{"formula": "Pt(111)/monoclinic HfO2(010)/Pt(111) stack", "case": "O atom (bonded to 4 Hf at 2.09 to 2.69 Å; 2.5 Å from the defect's centre; 4.3 Å into the monoclinic HfO2(010) from the electrode's outer plane) at interstitial F (1.9 Å into the monoclinic HfO2(010) from the electrode's outer plane) in a stack", "xc": "PBEsol ΔSCF on r²SCAN geometries", "remark": "atoms' shifts narrowly missed their lab check; one small model of the interface; the shift's zero is unsure by a few tenths of an eV", "oxygen 1s core-electron binding energy relative to its average between 3 and 5.5 Å from the metal in defect-free monoclinic HfO2(010) [eV]": -0.05, "initial-state part of the O 1s XPS chemical shift, measured from the mean line position 3–5.5 Å away from the metal in (010)-oriented monoclinic HfO2 with the defect absent [eV]": -0.04, "final-state term of ΔE_B(O 1s) relative to the mean E_B at 3–5.5 Å from the metal in defect-free monoclinic HfO2(010) [eV]": -0.01}